Calculated properties

We ran r2SCAN+rVV10 on In2SiSe4 [I222] and found that its effective static dielectric constant seen by a point charge is 18.3.
When ReIr [Pmma, #51] is calculated with r2SCAN, the ρ is 22.00 g/cc, the energy above the lowest-energy combination of other phases is -70 meV per atom, the atomisation energy per atom is 7.56 eV atom⁻¹ and the DOS at the Fermi level is 0.45 per eV per atom.
We ran PBEsol on HfIn [Cmcm, #63] and found that its ρ is 11.37 g/cc, its energy above the lowest-energy combination of other phases is 62 meV per atom and its DOS at the Fermi level is 0.63 per eV per atom.
We ran r2SCAN+rVV10 on the (10-10) facet of actinium triiodide [P63/m, #176] and found that its ionisation energy is 6.66 eV.